Simulation summary

* Ti3VSi4 in Pmmm: MN15-L density of states N(E) averaged over approximately EF ± 0.2 eV 0.567 states/eV per atom
* Ru2RhAl3 in Cmmm, same cell size and shape as Ru2NiAl3: DFT-PBEsol density of states N(E) averaged over approximately EF ± 0.2 eV 0.611 states/eV per atom
* Hf2CrMn3 in R-3m, [1-100] axis strained uniaxially by +0.75%: DFT-r2SCAN (remark: doubtful) density of states N(E) averaged over approximately EF ± 0.2 eV 0.627 states/eV per atom, degree of spin polarisation around EF 1.47 %, max. atomic spin moment ms 2.780 Bohr magnetons, strain energy per atom 0.637 meV/atom, stress along the uniaxial loading direction (positive for tension) 1.621 GPa
* half-Heusler MgPtSb in F-43m, (110)-plane biaxial strain: +0.5%: r2SCAN-L density of states N(E) averaged over approximately EF ± 0.2 eV 0.423 states/eV per atom, average band velocity magnitude at EF 7.803 10⁵ m/s, strain energy per atom 0.410 meV/atom, mean in-plane stress (negative in compression) 0.667 GPa
* ordered Hf0.5Zr1.5Pd in P4mm: DFT-PBEsol density of states N(E) averaged over approximately EF ± 0.2 eV 0.657 states/eV per atom, Hill shear modulus 52.76 GPa, VRH-averaged elastic modulus E 140.4 GPa, c11 215.5 GPa, c12 95.62 GPa, c13 116.5 GPa
* Y2Pt3CuAl2 in P3m1: DFT (LDA) density of states N(E) averaged over approximately EF ± 0.2 eV 0.510 states/eV per atom
* MgLaCu in P4/nmm: DFT-HSE06 density of states N(E) averaged over approximately EF ± 0.2 eV 0.611 states/eV per atom
* HfSn2 in Cmcm, -2.25% equibiaxial strain in (001), other strain components zero: r2SCAN+rVV10 density of states N(E) averaged over approximately EF ± 0.2 eV 0.314 states/eV per atom
* HfTa in Fd-3m, same cell size and shape as HfW: optB88-vdW density of states N(E) averaged over approximately EF ± 0.2 eV 1.511 states/eV per atom, average band velocity magnitude at EF 4.603 10⁵ m/s
* Ru3Pt2Ni in P4/mmm: WC density of states N(E) averaged over approximately EF ± 0.2 eV 1.316 states/eV per atom
* TiSn2Te6 in P-31m: rVV10 (remark: doubtful: it relaxed to a cell whose proportions differ from the given one's by over 8%) density of states N(E) averaged over approximately EF ± 0.2 eV 0.953 states/eV per atom, Hill shear modulus 7.24 GPa, VRH-averaged elastic modulus E 20.41 GPa, c11 57.74 GPa, c12 29.29 GPa, c13 30.15 GPa
* Fe2Ga2S5 in P-3m1, [11-20] axis strained uniaxially by +2.4%: optB86b-vdW (remark: not the ground state) density of states N(E) averaged over approximately EF ± 0.2 eV 0.866 states/eV per atom, degree of spin polarisation around EF -64.95 %, max. atomic spin moment ms 3.247 Bohr magnetons
* HfPd2In in Fm-3m: DFT-r2SCAN density of states N(E) averaged over approximately EF ± 0.2 eV 0.552 states/eV per atom, average band velocity magnitude at EF 4.877 10⁵ m/s
* TiGaAl in P-6m2, on the lattice of ScGaAl: MS1 density of states N(E) averaged over approximately EF ± 0.2 eV 0.710 states/eV per atom, average band velocity magnitude at EF 3.573 10⁵ m/s
* AuCoP in P4/nmm: DFT-PBEsol density of states N(E) averaged over approximately EF ± 0.2 eV 0.996 states/eV per atom
* Mo2CuRh in P4/mmm: DFT-PBEsol density of states N(E) averaged over approximately EF ± 0.2 eV 1.002 states/eV per atom, average band velocity magnitude at EF 3.574 10⁵ m/s, Hill shear modulus 95.03 GPa, VRH-averaged elastic modulus E 254.1 GPa, c11 323.2 GPa, c12 251.9 GPa